Simulation summary

[DFT-LDA] Pd7Pt3 [C2/m], (100) face, thickness t = 13.7 Å: work function φ = 5.22 eV
[hybrid DFT (HSE06)] Al5Ni [P-3m1], (11-20) face, thickness t = 4.2 Å: work function φ = 4.41 eV
[hybrid DFT (HSE06)] Fe2Pt2Ni5, (100) film, about 12 Å thick (on the ordered crystal's own axes), with Pd for the outermost Ni: work function φ = 4.83 eV
[HISS] Al3CoRh2 [P4/mmm], (110) face, thickness t = 8.3 Å (remark: doubtful): work function φ = 4.78 eV
[HSEsol] Ca3Mg2In2, (001) film, about 10 Å thick (on the ordered crystal's own axes): work function φ = 2.51 eV
[optB88-vdW] FePdSb4 [P2_1/c], (001) face, thickness t = 12.8 Å: work function φ = 4.20 eV
[DFT (r2SCAN)] CaSi4Sr [I-4m2], (100) face, thickness t = 8.6 Å: work function φ = 3.22 eV
[hybrid DFT (HSE06)] CaNi2P4 [Fddd], (100) face, thickness t = 6.4 Å: work function φ = 4.36 eV
[hybrid DFT (HSE06)] BaAg3In [I4mm], (100) surface, 5.0 Å film: work function φ = 3.17 eV
[DFT-LDA] Ag5Au6Cu [Immm], (001) face, thickness t = 6.1 Å: work function φ = 4.96 eV
[DFT (PBEsol)] Mo4Nb5W [P4/mmm], (101) face, thickness t = 9.4 Å (remark: doubtful: the cells may differ in a second way, such as a distortion that only some of them made, so their differences needn't come from the stated change): work function φ = 3.91 eV
[DFT (PBEsol)] IrLaPRhSn [P4/nmm], (100) face, thickness t = 8.2 Å: work function φ = 4.00 eV
[hybrid DFT (HSE06)] tricopper silicide, slab cut parallel to the (0001) plane, ≈8 Å thick, Cu → Pd substitution at the outermost Cu sites (remark: doubtful): work function φ = 4.95 eV
[r2SCAN+SOC] HfMgZnZr [P4mm], (110) face, thickness t = 4.4 Å: work function φ = 3.66 eV
[hybrid DFT (HSE06)] TiNb2Ru3 [P-3m1], (10-10) surface, 11.4 Å film: work function φ = 3.82 eV
[MS-PBEl] TiRh3 [Pm-3m], (111) surface, 8.8 Å film: work function φ = 4.61 eV